hybrid DFT (HSE06) gives the V<sub>In</sub>–Mg<sub>In</sub> center in bixbyite diindium trioxide (charge 0, spin 1, on the In site with 6 O at a mean 2.18 Å and the In site with 6 O at a mean 2.19 Å, about C1 symmetry, nucleus: In with 5 O at 2.08 to 2.18 Å, 3.62 Å from the atom with the most spin) an e²Qq/h of ¹¹⁵In of 348 MHz, an asymmetry parameter η of 0.05, a Voronoi spin population of the atom of 0.002 electrons, a N<sub>s</sub>↑ − N<sub>s</sub>↓ in the atom's PAW sphere of -0.001 electrons and a N<sub>d</sub>↑ − N<sub>d</sub>↓ in the atom's PAW sphere of 0.001 electrons.

DD-PBE0 on HSE06 geometries predicts that the V<sub>In</sub>–Sn<sub>In</sub> center in indium gallium zinc oxide (InGaZnO<sub>4</sub>) (space group #10) (Ga and Zn ordered in rows, charge -1, spin 1/2, on the In site with 6 O at a mean 2.19 Å and the In site with 6 O at a mean 2.19 Å, about C1 symmetry, nucleus: In with 6 O at 2.13 to 2.22 Å, 5.06 Å from the atom with the most spin) has an e²Qq/h of ¹¹⁵In of 153 MHz and a Voronoi spin population of the atom of 0.000 electrons.